Calculated properties

According to r²SCAN, Al2MoW4 (space group R-3m) has a DOS within ~0.4 eV of EF of 0.666 states/eV per atom and an energy relative to the composition-weighted average of Al2W5 and Al2Mo5 in their R-3m forms of -27.45 meV atom⁻¹.